DFT results

formula & symmetry & theory & result \\
\hline
Ti4WC4N & R-3m, rhombohedral & r2SCAN & reflectance at a wavelength of 450 nm 39 %; reflectance at a wavelength of 550 nm 34 %; reflectance at a wavelength of 633 nm 35 %; reflectance at a wavelength of 650 nm 36 % \\
V6Au & R-3, rhombohedral & r2SCAN & spectral width of the indefinite-permittivity range 0.00 eV; mean interband ε″ (800–2500 nm) 68 \\
C10H12CuN4O6S2 & P-1, triclinic & r²SCAN+rVV10 & net magnetization 0.033 T \\
Na3VOS3 & Cmc2_1, orthorhombic & r2SCAN & second-order elastic constant C11 60.5 GPa; second-order elastic constant C12 17.7 GPa; second-order elastic constant C13 19.0 GPa; second-order elastic constant C22 53.2 GPa; second-order elastic constant C23 17.0 GPa; second-order elastic constant C33 51.3 GPa \\